Simulation summary

crystal	symmetry	theory	result
tetragonal AmIO	P4/nmm	r²SCAN+rVV10	mean net atomic charge of Am from Bader analysis 1.97 e; mean net atomic charge of O from Bader analysis -1.30 e; mean net atomic charge of I from Bader analysis -0.67 e
tetragonal Ba3Br8Eu	I4/mmm	r²SCAN+rVV10	mean net atomic charge of Ba from Bader analysis 1.58 e; mean net atomic charge of Eu from Bader analysis 1.58 e; mean net atomic charge of Br from Bader analysis -0.79 e
Nb3ZnN	Cmcm	r2SCAN meta-GGA	mean net atomic charge of Nb from Bader analysis 0.94 e; mean net atomic charge of Zn from Bader analysis -1.04 e; mean net atomic charge of N from Bader analysis -1.78 e
orthorhombic Au2Cd2CuInY3	Amm2	r2SCAN meta-GGA	mean net atomic charge of Y from Bader analysis 1.73 e; mean net atomic charge of Cu from Bader analysis -0.66 e; mean net atomic charge of Au from Bader analysis -1.74 e; mean net atomic charge of Cd from Bader analysis -0.36 e; mean net atomic charge of In from Bader analysis -0.31 e
Ba3Mg2P4	C2/m	r²SCAN+rVV10	mean net atomic charge of Ba from Bader analysis 1.32 e; mean net atomic charge of Mg from Bader analysis 1.58 e; mean net atomic charge of P from Bader analysis -1.78 e
ZrSnO4	I-4m2	r2SCAN meta-GGA	mean net atomic charge of Zr from Bader analysis 2.69 e; mean net atomic charge of Sn from Bader analysis 2.62 e; mean net atomic charge of O from Bader analysis -1.33 e
tetragonal PPt3Sr	P4mm	r2SCAN meta-GGA	mean net atomic charge of Sr from Bader analysis 1.43 e; mean net atomic charge of Pt from Bader analysis -0.52 e; mean net atomic charge of P from Bader analysis 0.12 e
tetragonal Mn2MoV3	P4/mmm	r2SCAN meta-GGA	mean net atomic charge of V from Bader analysis 0.60 e; mean net atomic charge of Mo from Bader analysis -0.74 e; mean net atomic charge of Mn from Bader analysis -0.53 e
NaCa2OsO6	P21/c	r2SCAN meta-GGA	mean net atomic charge of Na from Bader analysis 0.87 e; mean net atomic charge of Ca from Bader analysis 1.62 e; mean net atomic charge of Os from Bader analysis 2.76 e; mean net atomic charge of O from Bader analysis -1.14 e
monoclinic C5H9Cl2O3V	C2/c	r²SCAN+rVV10	mean net atomic charge of V from Bader analysis 2.14 e; mean net atomic charge of H from Bader analysis 0.05 e; mean net atomic charge of C from Bader analysis 0.27 e; mean net atomic charge of O from Bader analysis -0.94 e; mean net atomic charge of Cl from Bader analysis -0.55 e
cubic Co4LaP12	Im-3	r2SCAN meta-GGA	mean net atomic charge of La from Bader analysis 1.61 e; mean net atomic charge of Co from Bader analysis 0.16 e; mean net atomic charge of P from Bader analysis -0.19 e
orthorhombic NaO6OsYb2	Pmn21	r2SCAN meta-GGA	mean net atomic charge of Na from Bader analysis 0.88 e; mean net atomic charge of Yb from Bader analysis 2.10 e; mean net atomic charge of Os from Bader analysis 2.40 e; mean net atomic charge of O from Bader analysis -1.25 e
tetragonal AsCl12InRb4	P4/mmm	r²SCAN+rVV10	mean net atomic charge of Rb from Bader analysis 0.88 e; mean net atomic charge of In from Bader analysis 1.72 e; mean net atomic charge of As from Bader analysis 1.82 e; mean net atomic charge of Cl from Bader analysis -0.59 e
monoclinic CuInO5V	P21/c	r²SCAN+U	mean net atomic charge of Cu from Bader analysis 1.28 e; mean net atomic charge of In from Bader analysis 2.03 e; mean net atomic charge of V from Bader analysis 2.29 e; mean net atomic charge of O from Bader analysis -1.12 e
tetragonal AgPt9Ta2	P4/mmm	r2SCAN meta-GGA	mean net atomic charge of Ta from Bader analysis 1.87 e; mean net atomic charge of Pt from Bader analysis -0.45 e; mean net atomic charge of Ag from Bader analysis 0.26 e
monoclinic Na3O8V3	C2/m	r²SCAN+U	mean net atomic charge of Na from Bader analysis 0.89 e; mean net atomic charge of V from Bader analysis 2.18 e; mean net atomic charge of O from Bader analysis -1.15 e